First-principles data

Crystal	System	Theory	d_min(N_ads···In_surf), nonbonded [Å]	Largest change in N-N bond length on adsorption [Å]
N2/bixbyite-In2O3(111) (clean surface)	molecularly adsorbed at 0.56 per nm²	r2SCAN+rVV10	2.90	0.001